Simulation summary

SrPuO4(11-20) surface [R-3m] (3.9 Å thick film) was studied in HSE, where its ionization potential equals 5.23 eV. Ba2PtSi [Amm2] was studied in PET-OMat-S (machine-learned potential), where its bulk modulus B equals 38 GPa. Within mBEEF, a neutral S vacancy (site 3 of 3) in In4Ga4S3Se5 [P3m1] (48-atom cell, from the pure elements) (remark: doubtful: it includes the strain energy of another functional's geometry) is found to have a defect formation energy of 2.90 eV. Ba3WO6(0 1 0) surface [C2/m] (12.1 Å thick film) was studied in HSE12, where its theoretical bandgap equals 4.21 eV. The (001) surface of KLiCu2Br4 [I222] (4.2 Å film) was studied in LDA (remark: doubtful: it includes the strain energy of another functional's geometry), where its specific surface energy equals 0.25 J/m². Al6AsSb5(1 0 0) surface [C2] (19.3 Å thick film) was studied in HSE, where its theoretical bandgap equals 1.21 eV. Mg2CdHgTeSe3 [P1] was studied in r²SCAN, where its aggregate shear-wave velocity V_S equals 1.728 km s⁻¹ and its Θ_D (elastic) equals 187.8 K. Ta4Ir4Al7Pb [C2/m] (far pair) was studied in GGA-PBEsol, where its D(E) averaged from about 0.4 eV below to about 0.4 eV above E_F equals 0.370 states/eV per atom. The (110) surface of SrSb2 [P21/m] (9.5 Å film) was studied in r2SCAN+SOC (remark: doubtful: it includes the strain energy of another functional's geometry), where its specific surface energy equals 0.51 J/m². Within mBEEF, Cd3SSeTe [P6_3mc] (remark: doubtful: it includes the strain energy of another functional's geometry) is found to have an E_form of -0.63 eV atom⁻¹. Sr2Cu4ZnSi3 [C222] was studied in GGA-PBEsol, where its D(E) averaged from about 0.4 eV below to about 0.4 eV above E_F equals 0.402 states/eV per atom. AgBS2(0 0 1) surface [C2/c] (6.9 Å thick film) was studied in BEEF-vdW (remark: doubtful: it includes the strain energy of another functional's geometry), where its specific surface energy equals 0.29 J/m².